DFT results

[GGA-PBEsol] NbRhCoAg [Pmmm], +2% biaxial strain in the (001) plane: average DOS within approximately ±0.2 eV of the Fermi level = 0.280 states/eV per atom, ⟨vF⟩ = 3.592 10⁵ m/s, strain energy Es = 11.06 meV/atom, average in-plane normal stress (+ tensile, − compressive) = 6.266 GPa
[GGA-PBEsol] HfTiGeSi3 [C2]: average DOS within approximately ±0.2 eV of the Fermi level = 0.346 states/eV per atom
[LDA] Zr3NbC4 [R-3m], -1% biaxial strain in the (0001) plane: average DOS within approximately ±0.2 eV of the Fermi level = 0.273 states/eV per atom
[vdW-DF2] tetragonal La2CoO4 [I4/mmm]: average DOS within approximately ±0.2 eV of the Fermi level = 0.371 states/eV per atom, spin polarization near the Fermi level = -66.22 %, maximum site-projected spin moment = 1.491 μ_B; vs observed: La2CoO4 (Cmce): ordered moment 2.9 μB (for Co)